Calculated properties

r2SCAN+rVV10 predicts that MgCd₂S₃ (P3m1) (remark: doubtful: it includes the strain energy of another functional's geometry) has a formation energy of -1.10 eV per atom.

GGA-PBEsol gives Zr₂RuGe (P2₁/m) a formation energy of -0.66 eV per atom.

r2SCANh gives Ba3ZnN2O (P4/mmm) a calculated smallest direct gap of 1.249 eV.

GGA-PBEsol predicts that MgTi4AlC2 (P-6m2) has a lowest optical phonon at the zone centre (negative if imaginary) of 69.53 cm⁻¹.

HISS gives Ba₂TiMnO₆ (Fm3̄m) (keeping the Ba₂ZrMnO₆ lattice) a magnetic moment of 0.30 μB per atom.

GGA-PBEsol predicts that YAl₃C₃ (P6₃/mmc) (keeping the ScAl₃C₃ lattice) has a density of states within about 0.4 eV of the Fermi level of 0.058 states/eV per atom.

GGA-PBEsol predicts that HfNb3Si2C6 (P3m1) has a formation energy of 0.08 eV per atom.

r2SCAN+D3(BJ) gives In3GaSe4 (R3m) a lowest optical phonon at the zone centre (negative if imaginary) of 17.37 cm⁻¹.

vdW-DF3-opt1 gives ordered Ba₀.₅Sr₀.₅Ge₂P₂ (P2/m) a formation energy of -0.46 eV per atom.

HSE predicts that Nb2RuCu (P4/mmm) has a calculated band gap of 0.00 eV.

PET-OMat-S (machine-learned potential) predicts that Ti₂Cu₅Pd (I4/mmm) has a volume of 13.7 Å³ per atom.

mBJ gives PdPtTe₂O₆ (P1̄) a hole mass (harmonic mean over directions) of 1.698 m_e.

HSE predicts that ordered In₀.₆Al₀.₄P₀.₆Sb₀.₄ (R3m) (under +0.75% shear between [112̄0] and [0001]) has a calculated band gap of 0.23 eV.

EV93 gives InAl₂N₃ (I4̄m2) (external pressure of 20 GPa) a calculated band gap of 2.41 eV.

GGA-PBEsol predicts that KCaAs (P4/nmm) has an elastic constant C33 of 38.73 GPa, an elastic constant C44 of 6.21 GPa, a Poisson's ratio (Hill average) of 0.298, a longitudinal speed of sound in a polycrystal of 3.816 km/s, a transverse speed of sound in a polycrystal of 2.046 km/s and an elastic Debye temperature of 213.0 K.

WC gives YAg2Si2 (I4/mmm) a formation energy of -0.47 eV per atom.